First-principles data

According to SevenNet-l3i5 (machine-learned potential), Zn2LaSrSi2 (space group Pmma) has a volume of 23.2 Å³/atom.
At the B1WC level, PbVO3 (space group P21/m) shows a net magnetic moment of 0.20 μB/atom.
At the hybrid DFT (HSE06) level, CoNaCs2C6N6 (space group Fm-3m) (remark: doubtful: two programs disagree under PBEsol) shows a mean electron effective mass of 4.44 m_e.
At the hybrid DFT (HSE06) level, Rb3CsP2F10 (space group Pmm2) shows a calculated band gap of 5.70 eV.
At the DFT (r2SCAN) level, Bi2SbS2 (space group C2/m) (+4.5% biaxial strain in the (001) plane, other dimensions held) shows an energy relative to the unstrained cell of 20.44 meV/atom and a mean in-plane stress, positive in tension of 2.236 GPa.
According to MS-PBEl, Ag5Sr (space group F-43m) has a density of states within about 0.2 eV of the Fermi level of 0.465 states/eV per atom.
According to BEEF-vdW, YMg5 (space group Cmmm) has a density of states within about 0.2 eV of the Fermi level of 0.620 states/eV per atom.
At the DFT (r2SCAN) level, TiMnO4 (space group P21/c) (+2% biaxial strain in the (001) plane) shows a net magnetic moment of 0.00 μB/atom.
At the hybrid DFT (HSE06) level, Ga6As3P2Sb (space group Cm) (+1% uniaxial deformation along [001]) shows a calculated smallest direct gap of 1.017 eV and a median energy of the optical transitions of 3.945 eV.
According to PET-OMat-S (machine-learned potential), Ga3Al3Mn2 (space group P2/m) has a lowest optical phonon at the zone centre (negative if imaginary) of 107.9 cm⁻¹.
According to vdW-DF2, InAl4P2Sb3 (space group Imm2) has a mean electron effective mass of 0.05 m_e.
At the PET-MAD-S 1.6 (machine-learned potential) level, BiHg4Ca2Ba2Sb3 (space group Cm) (remark: without LO-TO splitting) shows a highest zone-center phonon frequency of 160 cm-1.
At the DFT (LDA) level, Sn4V (space group I-42m) (+2% uniaxial deformation along [100]) shows a net magnetic moment of 0.00 μB/atom.
At the rVV10 level, TaSe5 (space group Cmcm) ((100) in-plane biaxial strain of -1%) shows a volume of 25.3 Å³/atom.
At the DFT (r2SCAN) level, Ir2Cu3Al3 (space group P3m1) (+1.5% biaxial strain in the (0001) plane) shows a lattice constant a of 4.226 Å, a lattice constant c of 7.572 Å, a density of 9.303 g/cm³, a mean distance to the nearest neighbour of 2.472 Å, a shortest distance from Ir to its first shell of neighbours of 2.440 Å and a longest distance from Ir to its first shell of neighbours of 2.779 Å.
Experimentally, unstrained ZnO (P63mc) has an electron mass of 0.27 m_e (mean value). At the DFT (LDA) level, ZnO (space group P3m1) (+1.2% uniaxial strain along [11-20]) shows a mean electron effective mass of 0.15 m_e.
According to optB88-vdW, cubic AlPt3 ((111) in-plane biaxial strain of -2%) has a calculated band gap of 0.00 eV.
At the r2SCAN+rVV10 level, B2PN (space group P-6m2) (Pmm2 site ordering, fraction of unlike pairs = 0%) shows a volume of 12.3 Å³/atom.
At the LAK level, Ag4TeSeS6 (space group P1) shows a median energy of the optical transitions of 4.904 eV.
At the DFT (PBEsol) level, Al2ZnO4 spinel (space group Fd-3m) (+0.5% uniaxial deformation along [110]) shows a mean electron effective mass of 0.34 m_e.
At the HSE12s level, Ti7TaN4 (space group P3m1) shows a volume of 12.2 Å³/atom.
At the DFT (r2SCAN) level, TiCu2CaS4 (space group I222) (under an applied pressure of 3 GPa) shows a volume of 18.6 Å³/atom.
According to DFT (PBEsol), BiInRb2Br6 (space group Fm-3m) (remark: doubtful: the gap is so narrow that the bands may be inverted) has a mean electron effective mass of 0.06 m_e.
According to revTPSS, Al12Ru3Fe (space group Amm2) has a calculated band gap of 0.00 eV.